Simulation summary

When intermetallic PdPtSn2 in Pmn21, no. 31 (+1.5% [010]/[100] shear strain) is calculated with PET-OMat-S (machine-learned potential), the total energy per atom referenced to zero strain is 0.890 meV per atom and the tangential stress is 0.960 GPa.
We ran DFT (LDA) on the cadmium mercury telluride CdHg5Te6 in C2, no. 5 (under biaxial strain of +3% in the (001) plane) and found that its total energy per atom referenced to zero strain is 11.37 meV per atom and its mean biaxial stress (tension positive) is 1.979 GPa.
We ran DFT-PBE on CSi9 in Cm, no. 8 (-3.6% [001] uniaxial strain, lateral dimensions fixed) and found that its total energy per atom referenced to zero strain is 16.83 meV per atom and its axial stress under uniaxial loading (tensile positive) is -8.386 GPa.
When the lead tin titanium oxide Pb2SnTiO6 in R3m, no. 160 (+1.6% [0001] uniaxial strain, lateral dimensions fixed) is calculated with PET-OMat-S (machine-learned potential), the total energy per atom referenced to zero strain is 1.864 meV per atom and the axial stress under uniaxial loading (tensile positive) is 2.750 GPa.
When anti-CdCl2-type Cs2O in R-3m, no. 166 (under biaxial strain of +1% in the (0001) plane) is calculated with DFT-PBEsol, the total energy per atom referenced to zero strain is 0.438 meV per atom and the mean biaxial stress (tension positive) is 0.275 GPa.
We ran CHGNet 0.3.0 (machine-learned potential) on BiSbSTe2 in Pm (+0.75% biaxial strain in the (001) plane) (remark: doubtful: it relaxed to a cell whose proportions differ from the given one's by over 8%) and found that its total energy per atom referenced to zero strain is 0.219 meV per atom and its mean biaxial stress (tension positive) is 0.132 GPa.
We ran GFN1-xTB (tight binding) on SiGe in Pmm2, no. 25 (under biaxial strain of +3% in the (001) plane, other dimensions fixed) and found that its total energy per atom referenced to zero strain is 20.30 meV per atom and its mean biaxial stress (tension positive) is 4.268 GPa.
When Ba4Zn2AsPBi2 in Cm, no. 8 (under biaxial strain of -1.5% in the (001) plane) is calculated with PET-OMat-S+D3(BJ) (machine-learned potential), the total energy per atom referenced to zero strain is 2.885 meV per atom and the mean biaxial stress (tension positive) is -0.918 GPa.
We ran PET-MAD-S 1.6 (machine-learned potential) on Ge5Si3 in Cm, no. 8 (under biaxial strain of +1% in the (001) plane) and found that its total energy per atom referenced to zero strain is 2.138 meV per atom and its mean biaxial stress (tension positive) is 1.485 GPa.
When In3AsSb2 in Imm2, no. 44 (+1.5% [100] uniaxial strain, lateral dimensions fixed) is calculated with MACE-MPA-0 (machine-learned potential), the total energy per atom referenced to zero strain is 1.727 meV per atom and the axial stress under uniaxial loading (tensile positive) is 1.070 GPa.
When the magnesium zinc oxide MgZnO2 in P3m1, no. 156 (under biaxial strain of +3% in the (0001) plane) is calculated with rigid-ion Morse (force field) (remark: doubtful: it relaxed to a cell whose proportions differ from the given one's by over 8%), the total energy per atom referenced to zero strain is -5.356 meV per atom and the mean biaxial stress (tension positive) is -11.15 GPa.
When wurtzite AlSb in P63mc (+0.8% biaxial strain in the (0001) plane) is calculated with DFT-PBE, the total energy per atom referenced to zero strain is 1.178 meV per atom and the mean biaxial stress (tension positive) is 0.897 GPa.
When the lead tungsten molybdenum oxide Pb2WMoO8 in I-4, no. 82 (under biaxial strain of +3% in the (100) plane) is calculated with DFT-PBE, the total energy per atom referenced to zero strain is 5.308 meV per atom and the mean biaxial stress (tension positive) is 1.791 GPa.
We ran PET-OMat-S (machine-learned potential) on the magnesium tin cadmium sulfide MgSn2Cd2S5 in Imm2, no. 44 (under biaxial strain of +0.8% in the (010) plane) and found that its total energy per atom referenced to zero strain is 1.072 meV per atom and its mean biaxial stress (tension positive) is 0.982 GPa.
When Cs2Pb2Br5I in Cmmm, no. 65 (under biaxial strain of +1.6% in the (010) plane) is calculated with PET-OMat-S (machine-learned potential), the total energy per atom referenced to zero strain is 2.967 meV per atom and the mean biaxial stress (tension positive) is 0.635 GPa.
We ran SevenNet-l3i5 (machine-learned potential) on the scandium tantalum oxide ScTaO4 in Cmc21, no. 36 (under biaxial strain of -0.8% in the (100) plane) and found that its total energy per atom referenced to zero strain is 1.073 meV per atom and its mean biaxial stress (tension positive) is -1.633 GPa.